Computed values

gaseous SiMe3(NHMe)⁺, doublet, cation of: trimethyl(methylamino)silane by ωB97X-D3(BJ) -> largest C-Si-N angle 104 degrees
gaseous SiMe3(Me-amd)⁺, doublet, cation of: (N,N'-dimethylacetamidinato)trimethylsilane by ωB97X-D3(BJ) -> largest C-Si-N angle 155 degrees, N-Si-N angle 52 degrees
gaseous SiMe3(NEt2), name: (diethylamino)trimethylsilane by ωB97X-D3(BJ) -> largest C-Si-N angle 112 degrees